Calculated properties

When the reaction [CHO2]* + Hf(NMe2)4 → NMe2* + [CHO2]Hf(NMe2)3 (Hf(NMe2)4 = tetrakis(dimethylamido)hafnium) at a full inhibitor layer of HCOOH (bound by HCOOH + OH* → CHO2* + H2O; 4.1 per nm²) on a-SiO2 (4.1 OH/nm²) (1.45 nm² cell, gas at 10 Pa) is calculated with transition-state theory on optB88-vdW//r2SCAN+rVV10 (remark: not checked against measurements; an unconfirmed saddle; one patch of a glass that a learned potential made; the slab has a lower form; with estimated vibrations), the log10 of the first-order rate constant for reaction of the adsorbed species, in s⁻¹, at 250 °C is 1.8. When the reaction Hthd → thd* + H* (by O-H scission, opening one of the surface's Si-N bonds; Hthd = 2,2,6,6-tetramethyl-3,5-heptanedione (enol)) on a-Si3N4 slab terminated by NH2 (4.3 nm⁻²) and NH (4.3 nm⁻²) (2.33 nm² cell, gas at 10 Pa) is calculated with transition-state theory on ωB97M-V//r2SCAN+rVV10 (remark: r2SCAN+rVV10 missed its lab check on sticking probabilities; its edge-sharing tetrahedra may be unusually reactive; one patch of a glass that a learned potential made; the slab has a lower form; with estimated vibrations), the log10 of the first-order rate constant for reaction of the adsorbed species, in s⁻¹, at 250 °C is 6.8. We ran transition-state theory on ωB97M-V//r2SCAN+rVV10 on the reaction Mo(cht)(CO)2* + H2 → Mo(cht)(CO)(H2)* + CO on amorphous Al2O3 with 7.2 OH per nm², carrying the product of Mo(cht)(CO)3 → Mo(cht)(CO)2* + CO (1.11 nm² cell, gas at 10 Pa) (remark: not checked against measurements; one patch of a glass that a learned potential made; the ligand could probably leave far faster unaided; the slab has a lower form) and found that its log10 of the first-order rate constant for reaction of the adsorbed species, in s⁻¹, at 250 °C is -1.4. When the reaction HfCl4 → HfCl3* + Cl* at a full inhibitor layer of bis(dimethylamino)dimethylsilane (bound by SiMe2(NMe2)2 → SiC4H12N* + C2H6N*; 1.3 per nm²), less one molecule per cell, on bare W(110) (1.48 nm² cell, gas at 10 Pa) is calculated with transition-state theory on optB88-vdW//r2SCAN+rVV10 (remark: not checked against measurements; with estimated vibrations), the log10 of the first-order rate constant for reaction of the adsorbed species, in s⁻¹, at 250 °C is 10.5. We ran transition-state theory on rev-vdW-DF2//r2SCAN+rVV10 on the reaction [CH3S]* + Ru(tmm)(CO)3 → [CH3S]Ru(tmm)(CO)2* + CO (Ru(tmm)(CO)3 = tricarbonyl(trimethylenemethane)ruthenium) at a full inhibitor layer of methanethiol (bound by MeSH → CH3S* + ½ H2; 6.3 per nm²), less one molecule per cell, on clean (0001) facet of Ru (1.57 nm² cell, gas at 10 Pa) (remark: not checked against measurements; a spectator ligand has slipped on or left its metal; from a constrained structure, not a true saddle; with estimated vibrations) and found that its log10 of the first-order rate constant for reaction of the adsorbed species, in s⁻¹, at 250 °C is 7.8. When the reaction APTES → Si(OEt)2(C3H8N)* + OEt* (with further changes of bonds; APTES = (3-aminopropyl)triethoxysilane) on a-HfO2 (6.7 OH/nm²) (1.19 nm² cell, gas at 10 Pa) is calculated with transition-state theory on HSE06-D3(BJ)//r2SCAN+rVV10 (remark: r2SCAN+rVV10 missed its lab check on sticking probabilities; a lower path may exist; one patch of a glass that a learned potential made), the log10 of the first-order rate constant for reaction of the adsorbed species, in s⁻¹, at 250 °C is 1.2. We ran transition-state theory on optB88-vdW//r2SCAN+rVV10 on the reaction [C4H9S]* + Ru(tmm)(CO)3 → [C4H9S]Ru(tmm)(CO)2* + CO (Ru(tmm)(CO)3 = tricarbonyl(trimethylenemethane)ruthenium) at a full inhibitor layer of butanethiol (bound by BuSH → C4H9S* + ½ H2; 5.9 per nm²), less one molecule per cell, on clean (110) facet of Mo (1.54 nm² cell, gas at 10 Pa) (remark: not checked against measurements; from a constrained structure, not a true saddle; the top may be a constrained point on the way into the layer; with estimated vibrations) and found that its log10 of the first-order rate constant for reaction of the adsorbed species, in s⁻¹, at 250 °C is -3.9. We ran transition-state theory on optB88-vdW//r2SCAN+rVV10 on the reaction [I]* + Hf(NMe2)4 → NMe2* + [I]Hf(NMe2)3 (Hf(NMe2)4 = tetrakis(dimethylamido)hafnium) at a full inhibitor layer of iodoethane (bound by EtI → C2H5* + I*; 2.7 per nm²), less one molecule per cell, on clean (111) facet of Cu (1.48 nm² cell, gas at 10 Pa) (remark: not checked against measurements; with estimated vibrations) and found that its log10 of the first-order rate constant for reaction of the adsorbed species, in s⁻¹, at 250 °C is -1.9.